{"compound": "TiN(100) (clean surface)", "system": "surface Ti atom (bonded to 5 N, and to Cl of the adsorbate; 0.1 Å below the adsorbate-free surface's top heavy atom; one of 3 alike) beside the adsorbed product of the step ZrCl4 → ZrCl3* + Cl*, θ = 0.86 nm⁻²", "method": "r2SCAN+rVV10", "remark": "the product may have lower forms", "shortest Ti–N bond length [angstrom]": 2.05, "maximum bond distance r_max(Ti–N) [angstrom]": 2.21, "titanium–chlorine bond distance to the adsorbate [angstrom]": 2.69}
{"compound": "4H-SiC", "space_group": "P63mc", "system": "P on C's site next to Sc on Si's site, 4H polytype, charge +1, spin 1/2, on the quasi-cubic site of C and the quasi-cubic site of Si, about Cs symmetry, nucleus: Sc with 4 C at 2.07 to 2.37 Å and 1 P at 2.43 Å, part of the defect, 2.14 Å from the atom with the most spin", "method": "r2SCAN on HSE06 geometries", "remark": "transition-metal guests' couplings missed their lab check", "isotropic component of the ⁴⁵Sc hyperfine interaction [MHz]": 50.9, "axial anisotropic part b of the scandium-45 hyperfine tensor (A∥ = a + 2b) [MHz]": 31.3}
{"compound": "gas-phase dissociative electron attachment e⁻ + AlMe2(Me-amd) → AlMe2⁻ + Me-amd", "system": "Me-amd: N,N'-dimethylacetamidinato", "method": "CCSD(T)//ωB97X-D3(BJ)", "remark": "not checked against measurements", "thermochemical threshold at 0 K [eV]": 4.22}
{"compound": "Ba-doped polar orthorhombic Hf0.5Zr0.5O2 (Pca2₁) with Ba on 3.12% of cation sites and charge-compensating vacancies on 1.56% of O sites", "system": "(001) film, 0% biaxial strain, Zr16Hf15BaO63 SQS cell, homogeneous polarization switching via the tetragonal phase", "method": "r²SCAN", "remark": "not checked against measurements; the tetragonal structure is no minimum here, so the path may pass by others", "energy barrier for polarization reversal [meV per formula unit]": 65.8, "energy offset of the reversed-polarization state from the starting state, without dopant migration [meV per formula unit]": 47.9, "switched charge density along c divided by two (Ps) [μC/cm²]": 45.4}
{"compound": "monoclinic HfO2", "system": "Sc incorporated on the Hf sublattice next to Si incorporated on the Hf sublattice, charge 0, spin 1/2, about C1 symmetry, nucleus: Hf with 7 O at 2.02 to 2.33 Å, 3.54 Å from the atom with the most spin", "method": "HSE", "remark": "a lower, rearranged state exists; the isotropic part lacks core polarization", "principal component of A(¹⁷⁷Hf) with the smallest absolute value [MHz]": -7.94, "¹⁷⁷Hf A-tensor eigenvalue of intermediate magnitude [MHz]": -9.76, "¹⁷⁷Hf A-tensor eigenvalue of largest magnitude [MHz]": -10.3}
{"compound": "tetragonal HfSiO4", "space_group": "I41/amd", "system": "O vacancy next to a H interstitial defect, charge -2, C1 symmetry, atom: the defect's H, with 2 Hf, 1 Si and 1 O as neighbours", "method": "r²SCAN", "largest eigenvalue of the on-site force-constant matrix (all other atoms held fixed) [eV/Å²]": 10.9, "self-force constant along the middle principal axis with the rest of the lattice frozen [eV/Å²]": 4.13, "on-site force constant along the softest direction (all other atoms fixed) [eV/Å²]": 3.08, "harmonic zero-point energy difference (H minus D) [meV]": 66}
{"compound": "reaction Mo(CH2CHCH2)Cp(CO)2* → MoCp(CO)2* + CH2CHCH2* on Mo(321)", "method": "RPBE//rev-vdW-DF2", "remark": "DFT didn't follow the whole path", "apparent activation energy relative to the gas-phase reactant [eV]": -1.65}
{"compound": "Re(0001) with a terrace F density of 3.8 per nm²", "system": "etch step *ReF4 + *F → ReF5(g) (the Re is an adatom, and takes F from the terrace), 1.05 nm² surface cell", "method": "r2SCAN+rVV10", "Re-F separation at the saddle point (bond formed in the reaction) [angstrom]": 2.41, "Re-F separation at the saddle point (bond broken in the reaction) [angstrom]": 2.09, "lower limit of the imaginary vibrational frequency at the transition state [1/cm]": 105}
{"compound": "α-cristobalite SiO2(101) surface with 4.9 NH2 groups per nm²", "system": "etch step (*O)3Si(OH) + H2O(g) → (*O)2Si(OH)2 + *OH (H2O breaking the Si-O back bond, with a neighbouring group of the surface as the proton's relay), 1.63 nm² surface cell", "method": "transition-state theory on HSE06-D3(BJ)//r2SCAN+rVV10 with a ωB97M-V cluster correction", "remark": "r2SCAN+rVV10 missed its lab check on barriers; a higher saddle may lie on the way; the surface is metastable, as it has a lower form", "log10 of the forward rate per vacant site (s⁻¹) from the gas at a reactant partial pressure of 1 Torr and 25 °C": -20.5, "log10 of the forward rate per vacant site (s⁻¹) from the gas at a reactant partial pressure of 1 Torr and 250 °C": -10.9, "log10 of the forward rate per vacant site (s⁻¹) from the gas at a reactant partial pressure of 1 Torr and 600 °C": -5.7, "log10 of the rate constant in s⁻¹ for passage from the adsorbed state through the TS at 25 °C": -17.1, "log10 of the rate constant in s⁻¹ for passage from the adsorbed state through the TS at 250 °C": -4.3, "log10 of the rate constant in s⁻¹ for passage from the adsorbed state through the TS at 600 °C": 2.5}
{"compound": "amorphous multicomponent oxide with In, Ga and Zn cations in a mole ratio of 2:3:1", "system": "O atom (bonded to 3 In and 1 Zn; 2.74 Å from the defect) at an O vacancy (charge +2; the missing O was bonded to 3 In and 1 Ga; nearest metals In at 2.4 Å, In at 2.4 Å, In at 2.5 Å, Ga at 2.6 Å and Ga at 2.6 Å)", "method": "LAK on r2SCAN geometries", "remark": "such values missed their lab check; a learned potential made the glass; includes a lasting rearrangement of the glass; the sign means little, as η is near 1", "¹⁷O quadrupolar coupling constant C_Q [MHz]": -2.33}
{"compound": "amorphous multicomponent oxide with In, Ga and Zn cations in a mole ratio of 4:2:3", "system": "O atom (bonded to 2 In and 1 Ga; 3.14 Å from the defect) at an O vacancy (charge 0; the missing O was bonded to 1 In, 1 Ga and 1 Zn; nearest metals Ga at 1.7 Å, Zn at 1.9 Å, In at 2.4 Å, Zn at 3.0 Å and Zn at 3.5 Å)", "method": "LAK on r2SCAN geometries", "remark": "such values missed their lab check; a learned potential made the glass", "¹⁷O quadrupolar coupling constant C_Q [MHz]": 3.94}
{"compound": "F atom transfer from adsorbed AlF3 to the Al-terminated NiAl(100) surface, leaving AlF2*", "method": "rev-vdW-DF2", "remark": "this method puts whole depositions too far uphill", "ΔEr (each adsorbed species calculated separately) [eV]": 0.14}